Calculated properties

r2SCAN run on rhombohedral BaPdGe₂ in R3̄m finished: ab-plane ρ × λ = 17.28 10⁻¹⁶ Ω m², ρλ along the c-axis = 39.90 10⁻¹⁶ Ω m²
PBEsol run on Ba2GeO4 in I4/mmm, +2% uniaxial strain along [001] finished: V/N = 14.7 Å³ per atom
LDA run on monoclinic RbKLaYO₄ in P2/m finished: polycrystalline longitudinal elastic wave velocity vl = 5.409 km s⁻¹, S-wave velocity of the polycrystalline material = 3.034 km s⁻¹, Debye temperature from elastic constants = 392.3 K
r2SCAN run on tetragonal TiNbGe in P4/nmm finished: formation energy from the elements = -0.56 eV/atom
optB88-vdW run on tetragonal Li₆S₂Se in I4/mmm, biaxial ε∥ = -0.75%, (001) plane finished: total energy per atom referenced to zero strain = 0.621 meV per atom, avg. in-plane stress (+ = tension) = -0.682 GPa
HSEsol run on monoclinic YSi in P2₁/m finished: DOS within ~0.4 eV of EF = 0.420 states/eV per atom
PBEsol run on rhombohedral ordered Cd₀.₈Zn₀.₂S₀.₈Se₀.₂ in R3m, biaxial ε∥ = +2.4%, (0001) plane (remark: without LO-TO splitting) finished: highest Γ-point phonon frequency = 310 cm-1
rMS-RPBEl run on monoclinic SrW₂O₆ in C2/m, biaxial ε∥ = -0.5%, (001) plane finished: calculated Eg (direct) = 1.501 eV
PET-OMAD-S (machine-learned potential) run on monoclinic Ta₂WN₃ in Cm finished: wavenumber of the lowest-lying optical phonon at the Brillouin zone centre (negative if imaginary) = 159.6 cm-1
r2SCAN run on trigonal Hf₆CNO in P312, under uniaxial strain of -1.5% in the [11̄00] direction finished: V/N = 15.4 Å³ per atom
r2SCAN run on rhombohedral ordered GaAs₀.₆₂₅Sb₀.₃₇₅ in R3m finished: V/N = 25.0 Å³ per atom
r2SCAN run on Ti3Al in Pmmn finished: unit-cell parameter a = 4.650 Å, lattice parameter b = 5.586 Å, lattice parameter c = 5.123 Å, density = 4.257 g/cm3, average nearest-neighbor distance = 2.781 Å [experimental value: Ti3Al (P63/mmc): density 4.2 g/cm³]